DFT results

[SCAN+rVV10] Sb2SnSe5 in P1, -0.8% biaxial strain in the (001) plane: calculated min. direct gap = 1.569 eV
[HSE06 hybrid DFT] InGa₂P₂Bi in Cm, #8: CBM effective mass = 0.04 m0
[SCAN+rVV10] Ga₄AlP₃As₂ in R3m, #160: hole conductivity effective mass (directional harmonic mean) = 0.189 m0
[HSE06 hybrid DFT] SrPt5 in P6/mmm, -1.2% biaxial strain in the (10-10) plane (remark: without LO-TO splitting): maximum zone-center phonon frequency (no LO-TO splitting) = 217 1/cm